Calculated properties

According to r²SCAN+rVV10, CuUCl6 (Cm) has an average volume per atom of 26.2 A^3/atom.
According to DFT (r2SCAN), NiVCaP₂ (I4̄m2) has a Fermi-level density of states of 0.31 per eV per atom.